Compound, System, Functional, Remark, Largest harmonic wavenumber of the adsorbed species [cm-1]
"atomic Cl adsorbed on hydroxylated wurtzite ZnO(0001), with 5.6 bridging OH per nm²", at an adsorbate coverage of 0.92 per square nanometre, r²SCAN+rVV10, "the program warned about an electronic state; a self-trapped state could be lower; the gap nearly closes, so it's sensitive to the cell and method; the slab has an unscreened polarization field; a bond of the surface opens", 293